Computed values

Q: What does DD-r2SCAN give for Ta_Sn–N_O in rutile tin dioxide (space group P4₂/mnm, No. 136) (ground-state configuration in each charge state) (remark: not checked against measurements)?
A: The minimum principal component of the elastic dipole tensor for q = 0 (positive = expansive) is -1.2 eV, the second-largest principal component of the elastic dipole tensor for charge state 0 (positive if the defect expands the lattice) is -0.5 eV and the maximum eigenvalue of the elastic dipole tensor P_ij for q = 0 (positive = expansive) is 2.4 eV.

Q: What does DFT-HSE06 give for Au_Si–Al_Si in silicon (Si) (ground-state configuration in each charge state) (remark: the spin is unsure)?
A: The minimum principal component of the elastic dipole tensor for q = 0 (positive = expansive) is -1.9 eV, the second-largest principal component of the elastic dipole tensor for charge state 0 (positive if the defect expands the lattice) is 8.3 eV and the maximum eigenvalue of the elastic dipole tensor P_ij for q = 0 (positive = expansive) is 8.3 eV.

Q: What does DFT-HSE06 give for Mg on Si's site next to Ti on Si's site in β-Si3N4 (space group P63/m) (in its lowest form at each charge) (remark: the supercell may bias an open shell's anisotropy; not checked against measurements)?
A: The lowest principal elastic dipole moment at charge -1 and E_F = E_v (positive sign: defect expands the lattice) is 22.7 eV, the middle principal elastic dipole moment at charge -1, Fermi level at VBM (sign convention: positive expands the crystal) is 26.0 eV and the maximum eigenvalue of the elastic dipole tensor P_ij for q = -1 and E_F = E_VBM (positive = expansive) is 32.2 eV.

Q: What does DD-r2SCAN give for Ca_Hf–C_O in baddeleyite-type hafnia (ground-state configuration in each charge state) (remark: the supercell may bias an open shell's anisotropy; not checked against measurements)?
A: The minimum principal component of the elastic dipole tensor for q = 0 (positive = expansive) is 8.1 eV, the second-largest principal component of the elastic dipole tensor for charge state 0 (positive if the defect expands the lattice) is 11.9 eV and the maximum eigenvalue of the elastic dipole tensor P_ij for q = 0 (positive = expansive) is 22.0 eV.

Q: What does DD-r2SCAN give for Cᵢ–C_Si in 4H-silicon carbide (ground-state configuration in each charge state) (remark: the spin is unsure; not checked against measurements)?
A: The minimum principal component of the elastic dipole tensor for q = 0 (positive = expansive) is -11.2 eV, the second-largest principal component of the elastic dipole tensor for charge state 0 (positive if the defect expands the lattice) is -4.6 eV and the maximum eigenvalue of the elastic dipole tensor P_ij for q = 0 (positive = expansive) is 22.0 eV.

Task: estimate the DFT-r2SCAN result for Ga_Al–Cl_O in sapphire (aluminum oxide) (ground-state configuration in each charge state) (remark: not checked against measurements).
Answer: lowest principal elastic dipole moment at charge +1 and E_F = E_v (positive sign: defect expands the lattice) 15.2 eV, middle principal elastic dipole moment at charge +1, Fermi level at VBM (sign convention: positive expands the crystal) 20.6 eV and maximum eigenvalue of the elastic dipole tensor P_ij for q = +1 and E_F = E_VBM (positive = expansive) 32.6 eV

Q: What does DD-r2SCAN give for Zn_Ga–Li_Ga in monoclinic gallium(III) oxide (ground-state configuration in each charge state) (remark: not checked against measurements)?
A: The lowest principal elastic dipole moment at charge -1 and E_F = E_v (positive sign: defect expands the lattice) is 0.7 eV, the middle principal elastic dipole moment at charge -1, Fermi level at VBM (sign convention: positive expands the crystal) is 6.6 eV and the maximum eigenvalue of the elastic dipole tensor P_ij for q = -1 and E_F = E_VBM (positive = expansive) is 14.6 eV.

Task: estimate the DFT-HSE06 result for Hf on Y's site next to Si on Y's site in cubic Y2O3 (space group Ia-3) (in its lowest form at each charge) (remark: the pair may not be bound; not checked against measurements).
Answer: lowest principal elastic dipole moment at charge +2 and E_F = E_v (positive sign: defect expands the lattice) -20.7 eV, middle principal elastic dipole moment at charge +2, Fermi level at VBM (sign convention: positive expands the crystal) -18.5 eV and maximum eigenvalue of the elastic dipole tensor P_ij for q = +2 and E_F = E_VBM (positive = expansive) -13.7 eV

Task: estimate the DFT-HSE06 result for Sc_Hf–Mg_Hf in ordered Hf₀.₅Zr₀.₅O₂ (space group Pc, No. 7) (atomically ordered alloy, global-minimum geometry for each charge state q) (remark: not checked against measurements).
Answer: lowest principal elastic dipole moment at charge -1 and E_F = E_v (positive sign: defect expands the lattice) -3.6 eV, middle principal elastic dipole moment at charge -1, Fermi level at VBM (sign convention: positive expands the crystal) 6.8 eV and maximum eigenvalue of the elastic dipole tensor P_ij for q = -1 and E_F = E_VBM (positive = expansive) 11.0 eV

Q: What does HSEsol give for N_O–In_Zn in zinc oxide (ZnO) (ground-state configuration in each charge state) (remark: not checked against measurements)?
A: The minimum principal component of the elastic dipole tensor for q = 0 (positive = expansive) is 6.8 eV, the second-largest principal component of the elastic dipole tensor for charge state 0 (positive if the defect expands the lattice) is 7.5 eV and the maximum eigenvalue of the elastic dipole tensor P_ij for q = 0 (positive = expansive) is 7.5 eV.

Q: What does DD-r2SCAN give for the point defect Cr_Ga in gallium arsenide (GaAs) (ground-state configuration in each charge state)?
A: The minimum principal component of the elastic dipole tensor for q = 0 (positive = expansive) is -1.9 eV, the second-largest principal component of the elastic dipole tensor for charge state 0 (positive if the defect expands the lattice) is -1.4 eV and the maximum eigenvalue of the elastic dipole tensor P_ij for q = 0 (positive = expansive) is 4.9 eV.

Q: What does DD-r2SCAN give for Mg_Zr–Cl_O in baddeleyite (zirconium dioxide) (ground-state configuration in each charge state) (remark: the supercell may bias an open shell's anisotropy; unreliable, as a carrier is only weakly bound; not checked against measurements)?
A: The lowest principal elastic dipole moment at charge -2 and E_F = E_v (positive sign: defect expands the lattice) is 4.1 eV, the middle principal elastic dipole moment at charge -2, Fermi level at VBM (sign convention: positive expands the crystal) is 13.9 eV and the maximum eigenvalue of the elastic dipole tensor P_ij for q = -2 and E_F = E_VBM (positive = expansive) is 18.6 eV.

Q: What does DFT-r2SCAN give for Zn_In–Hf_In in c-indium(III) oxide (ground-state configuration in each charge state) (remark: not checked against measurements)?
A: The minimum principal component of the elastic dipole tensor for q = 0 (positive = expansive) is -7.2 eV, the second-largest principal component of the elastic dipole tensor for charge state 0 (positive if the defect expands the lattice) is -5.8 eV and the maximum eigenvalue of the elastic dipole tensor P_ij for q = 0 (positive = expansive) is -5.6 eV.

Task: estimate the DFT-r2SCAN result for C_N–C_N in zinc-blende boron nitride (ground-state configuration in each charge state) (remark: not checked against measurements).
Answer: minimum principal component of the elastic dipole tensor for q = 0 (positive = expansive) -7.0 eV, second-largest principal component of the elastic dipole tensor for charge state 0 (positive if the defect expands the lattice) 13.8 eV and maximum eigenvalue of the elastic dipole tensor P_ij for q = 0 (positive = expansive) 19.7 eV

Q: What does DFT-r2SCAN give for V_N–P_N in WC-type tantalum nitride (most stable configuration on the diffusion path) (remark: a rival form or path lies close; not checked against measurements)?
A: The lowest principal elastic dipole moment (positive sign: defect expands the lattice) is 23.2 eV, the second-largest principal component of the elastic dipole tensor (positive if the defect expands the lattice) is 23.2 eV and the largest eigenvalue of the defect force-dipole tensor (positive when the defect expands the lattice) is 24.2 eV.

Q: What does DFT-r2SCAN give for Sb_Ge–B_Ge in germanium (Ge) (ground-state configuration in each charge state)?
A: The minimum principal component of the elastic dipole tensor for q = 0 (positive = expansive) is -5.2 eV, the second-largest principal component of the elastic dipole tensor for charge state 0 (positive if the defect expands the lattice) is -5.2 eV and the maximum eigenvalue of the elastic dipole tensor P_ij for q = 0 (positive = expansive) is -4.0 eV.

Q: What does DFT-HSE06 give for the point defect Geᵢ in cuprite copper(I) oxide (most stable configuration on the diffusion path) (remark: a rival form or path lies close; not checked against measurements)?
A: The lowest principal elastic dipole moment at charge +2 and E_F = E_v (positive sign: defect expands the lattice) is 12.2 eV, the middle principal elastic dipole moment at charge +2, Fermi level at VBM (sign convention: positive expands the crystal) is 12.8 eV and the maximum eigenvalue of the elastic dipole tensor P_ij for q = +2 and E_F = E_VBM (positive = expansive) is 16.5 eV.

Task: estimate the DFT-r2SCAN result for B on Be's site next to Li on Be's site in wurtzite BeO (space group P63mc) (in its lowest form at each charge) (remark: the pair may not be bound; not checked against measurements).
Answer: lowest principal elastic dipole moment at charge -2 and E_F = E_v (positive sign: defect expands the lattice) 3.7 eV, middle principal elastic dipole moment at charge -2, Fermi level at VBM (sign convention: positive expands the crystal) 16.2 eV and maximum eigenvalue of the elastic dipole tensor P_ij for q = -2 and E_F = E_VBM (positive = expansive) 27.3 eV